DFT results

| crystal | symmetry | system | method | specific surface energy [J m⁻²] |
|---|---|---|---|---|
| TiTaCo | I4mm | (103) surface | PBEsol | 2.31 |
| Ta3S(001) surface | P4/nmm | - | r2SCAN+rVV10 | 0.34 |